Compound; Symmetry; System; Method; Remark; Result
InGaZnO4; P2/m; Ga on Zn's site next to a vacancy of In, an ordered alloy; HSE06; "the host may rearrange around Ga_Zn–v_In(+1); Ga_Zn–v_In can rearrange into a lower defect"; total spin moment for q = +1 1 μ_B
O7S3Si2Y4; I4_1/amd; S on the Si site, in the growth that favours it most; r²SCAN with HSE06 band edges; further charges may be stable; "formation energy at the VBM for charge state +2 1.80 eV; formation energy at the VBM for charge state +1 3.46 eV; formation energy at the VBM for charge state 0 3.88 eV"
zinc-blende gallium(III) nitride; -; C atom occupying a N lattice site, in the growth that favours it most; r²SCAN with HSE06 band edges; further charges may be stable; "formation energy at the VBM for charge state 0 2.40 eV; formation energy at the VBM for charge state -1 3.60 eV"
Cu2MgSiSe3.583S0.417; Pmn2_1; random alloy; r²SCAN; -; formation energy -0.66 eV atom⁻¹
Ba2MgB6O12; R-3; self-trapped hole; r²SCAN; -; "self-trapping energy EST 0.90 eV; height of the level above the top of the valence band 2.28 eV; lattice distortion energy 1.38 eV; hopping energy barrier E_hop 0.42 eV"
Ba4Nb0.25Ta1.75O9; P6_3/m; random alloy; r²SCAN; -; "avg. NN spacing (Nb–O) 2.03 Å; avg. NN spacing (Ta–O) 2.02 Å"
Ba3Ta1.25Nb3.75O15; P4/mbm; random alloy; r²SCAN; -; formation energy -3.16 eV atom⁻¹
AuIn4PdSr2; Amm2; (1 0 0) face, terminated by half a plane of In, with In and SrPd beneath; r²SCAN; -; vacuum work function 4.23 eV